Calculated properties

delafossite silver aluminum oxide [R-3m], 12 GPa by PET-OMAD-S (machine-learned potential) -> lowest zone-centre optic mode frequency (negative when imaginary) 87.53 cm-1
CsYIn2I4Br2 [P1] by DFT (r2SCAN) -> lowest zone-centre optic mode frequency (negative when imaginary) 25.08 cm-1, orientationally averaged refractive index in the long-wavelength limit 1.961
MoCu2Al [P2/m] by SevenNet-l3i5 (machine-learned potential) -> lowest zone-centre optic mode frequency (negative when imaginary) 25.54 cm-1
MgZr3Au2NiAl2 [Amm2] by DFT (PBEsol) -> lowest zone-centre optic mode frequency (negative when imaginary) 82.98 cm-1, EPC constant λ 0.510, electron MFP at room temperature 2.636 nm
Fr2CuAgO4 [Amm2], +3% uniaxial strain along [100], other dimensions held by DFT (PBEsol) -> lowest zone-centre optic mode frequency (negative when imaginary) 39.89 cm-1
Sr3Zn2P4 [C2/m] by PET-MAD-S 1.6 (machine-learned potential) -> lowest zone-centre optic mode frequency (negative when imaginary) 91.27 cm-1
Nb6Cr [C2/m], +1% uniaxial strain along [100], other dimensions held by DFT (PBEsol) -> lowest zone-centre optic mode frequency (negative when imaginary) 93.59 cm-1
PbSnSSe [R3m], 0.5 GPa by PET-OMAD-S (machine-learned potential) -> lowest zone-centre optic mode frequency (negative when imaginary) 40.91 cm-1
Ba2SnPbO6 [C2/m], +2% uniaxial strain along [100], other dimensions held by DFT (PBEsol) -> lowest zone-centre optic mode frequency (negative when imaginary) 37.17 cm-1
Sn2Ge2STe3 [R3m], -1.5% (0001) biaxial strain by DFT (PBEsol) -> lowest zone-centre optic mode frequency (negative when imaginary) 45.28 cm-1, average lattice thermal conductivity at room temperature 1.269 W/m-K, basal-plane (⊥ c) lattice thermal conductivity at room temperature 1.368 W/m-K, c-axis κ_lat at room temperature 1.070 W/m-K, average κL at room temperature (isotopically pure) 1.276 W/m-K
Ca2Cu2SiGe [P-6m2] by hybrid DFT (HSE06) (remark: doubtful: it relaxed to a cell whose proportions differ from the given one's by over 8%) -> lowest zone-centre optic mode frequency (negative when imaginary) 78.44 cm-1
Hf2V2C3N [Pmmm] by DFT (PBEsol) -> lowest zone-centre optic mode frequency (negative when imaginary) 125.9 cm-1
Si [C2/m], at 2 GPa by DFT (r2SCAN) -> lowest zone-centre optic mode frequency (negative when imaginary) 91.88 cm-1
SrMgZn2F8 [Cmmm], +2.4% (001) biaxial strain by DFT (PBEsol) -> lowest zone-centre optic mode frequency (negative when imaginary) 61.97 cm-1, mean clamped-ion dielectric constant 2.310, orientationally averaged refractive index in the long-wavelength limit 1.520
Ge3Sn [R-3m] by DFT (r2SCAN) (remark: metallic, and in good metals electrons carry most of the heat; the lattice part leaves out scattering by electrons, so may be too high) -> lowest zone-centre optic mode frequency (negative when imaginary) 40.45 cm-1, average lattice thermal conductivity at room temperature 23.36 W/m-K, basal-plane (⊥ c) lattice thermal conductivity at room temperature 25.61 W/m-K, c-axis κ_lat at room temperature 18.88 W/m-K, average κL at room temperature (isotopically pure) 25.58 W/m-K
Ti2TaMo3 [Cmmm], uniaxial strain ∥ [100]: +1% by DFT (PBEsol) -> lowest zone-centre optic mode frequency (negative when imaginary) 121.8 cm-1
Nb2Cr3Co [R-3m] by DFT (r2SCAN) -> lowest zone-centre optic mode frequency (negative when imaginary) 155.7 cm-1
Mg3BN3 (magnesium boron nitride) [P4/mmm], uniaxial strain ∥ [001]: +1.2% by DFT (r2SCAN) -> lowest zone-centre optic mode frequency (negative when imaginary) 154.1 cm-1, average lattice thermal conductivity at room temperature 16.40 W/m-K, basal-plane (⊥ c) lattice thermal conductivity at room temperature 18.45 W/m-K, average κL at room temperature (isotopically pure) 16.90 W/m-K
A15 trichromium silicide, -2% (111) biaxial strain by hybrid DFT (HSE06) -> lowest zone-centre optic mode frequency (negative when imaginary) 227.7 cm-1
Cs2AgCl [P4/mmm] by SevenNet-l3i5 (machine-learned potential) -> lowest zone-centre optic mode frequency (negative when imaginary) 29.47 cm-1
Sc3TaO7 [C222_1] by DFT (r2SCAN) -> lowest zone-centre optic mode frequency (negative when imaginary) -59.32 cm-1, mean clamped-ion dielectric constant 4.689, orientationally averaged refractive index in the long-wavelength limit 2.166
CsNaMg2P2 [P4mm] by PET-MAD-S 1.6+D3(BJ) (machine-learned potential) -> lowest zone-centre optic mode frequency (negative when imaginary) 73.77 cm-1
CuHg2GaTe3S [Cm], +3.6% (001) biaxial strain by N12 -> lowest zone-centre optic mode frequency (negative when imaginary) 30.05 cm-1
BiNbO4 (bismuth niobate) [C2/c], +1% (001) biaxial strain by DFT (r2SCAN) -> lowest zone-centre optic mode frequency (negative when imaginary) 61.77 cm-1